Simulation summary

1. W diffusion in bulk hcp Ru: r²SCAN (remark: this method missed its lab check) substitutional tungsten energy relative to the most stable tungsten state there 0.00 eV, relative energy of the substitutional W–vacancy pair on Ru sites, referenced to the most stable W state there 2.81 eV